Simulation summary

compound, system, theory, remark, C_Q (e²qQ/h) of ¹⁷O [MHz]
amorphous InGaZnO4, "O atom (bonded to 2 In and 1 Ga; 3.27 Å from the defect) at an O vacancy holding one H (charge +1; as H on metal; the missing O was bonded to 2 In and 1 Zn; nearest metals In at 2.0 Å, In at 2.2 Å, Zn at 2.6 Å, Ga at 3.4 Å and Ga at 3.6 Å)", LAK on r2SCAN geometries, such values missed their lab check; a learned potential made the glass; includes a lasting rearrangement of the glass, 3.98